Hf5ScRh4 [No. 123] was studied in optB88-vdW, where its theoretical energy gap equals 0.0 eV.

Within HSE06+D3, N2O [Pnma] is found to have a theoretical energy gap of 7.6 eV.